Simulation summary

We ran PBEsol on BaWF₆ (Fm3̄m) and found that its volume is 23.2 Å³ per atom.
When Sc₂InGaN₄ (R3m) (under uniaxial strain of +1.6% in the [0001] direction) is calculated with SCAN+rVV10, the volume is 11.3 Å³ per atom.